First-principles data

r²SCAN+rVV10 run on Ccce AuSn4(001) on F-43m AlSb(110) finished: minimum interfacial distance = 2.53 angstrom, interface dipole Δ = -0.251 eV
r²SCAN+rVV10 run on Ccce AuSn4(010) on C2/c BiO2(11-1) finished: minimum interfacial distance = 1.96 angstrom, interface dipole Δ = -0.687 eV
r²SCAN+rVV10 run on Pt (111) on top of CeO₂ (111), fit 3 finished: minimum interfacial distance = 2.04 angstrom, interface dipole Δ = 1.20 eV
r²SCAN+rVV10 run on Ag (111) on top of K₃Sb (0001) finished: minimum interfacial distance = 2.88 angstrom, interface dipole Δ = 2.51 eV
r²SCAN+rVV10 run on Ag (100) on top of Cs₂HgO₂ (110), fit 3 finished: minimum interfacial distance = 2.39 angstrom, interface dipole Δ = 1.92 eV
r²SCAN+rVV10 run on Cd (0001) on top of Y₂O₃ (110) finished: minimum interfacial distance = 2.30 angstrom, interface dipole Δ = 1.62 eV
r²SCAN+rVV10 run on Im-3m Na(100) on Fm-3m KF(100) finished: minimum interfacial distance = 2.38 angstrom, interface dipole Δ = 2.26 eV
r²SCAN+rVV10 run on SrSn₂As₂ (0001) on top of rhombohedral MoS₂ (0001) finished: minimum interfacial distance = 3.37 angstrom, interface dipole Δ = -0.897 eV
r²SCAN+rVV10 run on Al (100) on top of Ca₂PI (101̄4), fit 4 finished: minimum interfacial distance = 2.37 angstrom, interface dipole Δ = 1.14 eV
r²SCAN+rVV10 run on Ir (111) on top of CaI₂ (0001) finished: minimum interfacial distance = 3.36 angstrom, interface dipole Δ = 0.991 eV
r²SCAN+rVV10 run on Ta₂AlC (0001) on top of hexagonal GaN (101̄0) finished: minimum interfacial distance = 2.07 angstrom, interface dipole Δ = 0.723 eV
r²SCAN+rVV10 run on Sc₃InN (100) on top of BAs (110) finished: minimum interfacial distance = 2.38 angstrom, interface dipole Δ = -1.79 eV
r²SCAN+rVV10 run on Au₂O₃ (010) on top of InF₃ (011̄2) finished: minimum interfacial distance = 2.01 angstrom, interface dipole Δ = -0.597 eV
r²SCAN+rVV10 run on HoHg (110) on top of Ba₃MgNb₂O₉ (112̄0) finished: minimum interfacial distance = 2.19 angstrom, interface dipole Δ = 0.790 eV
r²SCAN+rVV10 run on Sr₂Sn (100) on top of HfO₂ (010) [Pbca] finished: minimum interfacial distance = 2.39 angstrom
r²SCAN+rVV10 run on Pt₂Si (112) on top of LaTaO₄ (100) finished: minimum interfacial distance = 1.68 angstrom, interface dipole Δ = 1.41 eV
r²SCAN+rVV10 run on Im-3m Fe(110) on P63/mmc AgCoO2(10-10) finished: minimum interfacial distance = 1.87 angstrom, interface dipole Δ = -0.0552 eV
r²SCAN+rVV10 run on Au (110) on top of TiPtGe (110) finished: minimum interfacial distance = 2.64 angstrom, interface dipole Δ = 0.603 eV
r²SCAN+rVV10 run on Au (110) on top of KPrTe₂ (101̄4) finished: minimum interfacial distance = 2.71 angstrom, interface dipole Δ = 1.36 eV
r²SCAN+rVV10 run on PdCu₃ (110) on top of GaP (110) finished: minimum interfacial distance = 2.20 angstrom, interface dipole Δ = -0.518 eV
r²SCAN+rVV10 run on P-3m1 BaMg2As2(0001) on Fd-3m Si(111) finished: minimum interfacial distance = 2.43 angstrom
r²SCAN+rVV10 run on Al (100) on top of SnTe (100) finished: minimum interfacial distance = 2.86 angstrom, interface dipole Δ = 0.232 eV
r²SCAN+rVV10 run on LaNi₂ (110) on top of KNdS₂ (101̄4) finished: minimum interfacial distance = 2.16 angstrom, interface dipole Δ = 0.160 eV
r²SCAN+rVV10 run on TiN (100) on top of SrCN₂ (011̄2) finished: minimum interfacial distance = 2.22 angstrom, interface dipole Δ = 0.952 eV
r²SCAN+rVV10 run on MgIn₂S₄ (100) on top of GaAs (100) finished: minimum interfacial distance = 2.32 angstrom, interface dipole Δ = 0.326 eV
r²SCAN+rVV10 run on ScGe (001) on top of Te (101̄0) finished: minimum interfacial distance = 2.53 angstrom, interface dipole Δ = -0.995 eV
r²SCAN+rVV10 run on TaB₂ (0001) on top of CaF₂ (111), fit 3 finished: minimum interfacial distance = 2.07 angstrom, interface dipole Δ = 2.13 eV
r²SCAN+rVV10 run on CuSe₂ (101) on top of CdZnTe₂ (100) [zincblende (110)], fit 4 finished: minimum interfacial distance = 2.54 angstrom, interface dipole Δ = 0.151 eV
r²SCAN+rVV10 run on P63/mmc Os(0001) on Pm-3m CsHgF3(100) finished: minimum interfacial distance = 2.00 angstrom, interface dipole Δ = 0.930 eV
r²SCAN+rVV10 run on PtSe₂ (0001) on top of Ba₂PbO₄ (101) finished: minimum interfacial distance = 1.85 angstrom, interface dipole Δ = 1.73 eV
r²SCAN+rVV10 run on Al (100) on top of ZnAl₂Se₄ (001), fit 2 finished: minimum interfacial distance = 2.55 angstrom, interface dipole Δ = -1.05 eV
r²SCAN+rVV10 run on Cu₂GeTe₃ (010) on top of Ba₄Ta₂O₉ (101̄0) finished: minimum interfacial distance = 1.94 angstrom, interface dipole Δ = 1.77 eV